Task: estimate the MACE-MPA-0 (machine-learned potential) result for Sr2PbSnO6 (Fm-3m).
Answer: cell volume per atom 15 A^3/atom